DFT results

Bi₂O₃(010) (P2₁/c) grown on MgS(100) (Fm-3m)
functional: r2SCAN+rVV10
W_sep: 0.447 J/m2
shortest film–substrate distance: 2.01 Å
potential step due to the interface dipole: -1.11 eV

Hf₃Te₂(001) (I4/mmm) grown on CaO(100) (Fm-3m)
functional: r2SCAN+rVV10
remark: this method failed a lab check: work of separation
W_sep: 0.364 J/m2

TmIn₃(110) (Pm-3m) grown on GaAs(110) (F-43m)
functional: r2SCAN+rVV10
remark: this method failed a lab check: work of separation
W_sep: 1.28 J/m2

NaH(100) (Fm-3m) grown on Al₂O₃(0001) (R-3c)
functional: r2SCAN+rVV10
W_sep: 1.40 J/m2
shortest film–substrate distance: 1.62 Å
potential step due to the interface dipole: -1.66 eV